We ran GW (G₀W₀@r²SCAN) on Sn₃Ge₃Se₅Te (P4mm, #99) ((001) biaxial strain, ε∥ = +1.6%, ε⊥ = 0) and found that its calculated Eg (direct) is 0.624 eV.

We ran LDA+U on Sr₃MgO (Pm-3m, #221) and found that its K0 is 38 GPa.

We ran DFT-r2SCAN on AgTaO3 (C2/m) and found that its median energy of optical transitions is 7.426 eV.

We ran PET-OMat-S (machine-learned potential) on In2Au2Al3Sb7 (R3m) and found that its V/N is 31.8 Å³/atom.